[HSE] Nb3Au [Pm-3n], V substituting for Nb, 16.7% V: density of states within about 0.4 eV of the Fermi energy = 0.708 states/eV per atom, spin polarisation near the Fermi level = 18.57 %, total spin moment ms of the cell = 2.275 Bohr magnetons, highest spin magnetic moment among all atomic sites = 1.878 Bohr magnetons
[GGA-PBEsol] C3N3V2Zr4 [P3m1, #156], neutral vacant N site (Va_N) (next to 6 V), simulation box of 36 atoms: density of states within about 0.4 eV of the Fermi energy = 0.471 states/eV per atom, total spin moment ms of the cell = 0.000 Bohr magnetons, highest spin magnetic moment among all atomic sites = 0.000 Bohr magnetons
[GGA-PBEsol] (11-20)-oriented AgCo surface [P3m1, #156], 6.7 Å slab: electron work function = 4.37 eV
[LDA] IrV3Zr2 [R-3m, #166] (remark: doubtful: the average over energy may be far from the value at the Fermi level itself, and can even change the other way): density of states within about 0.4 eV of the Fermi energy = 0.915 states/eV per atom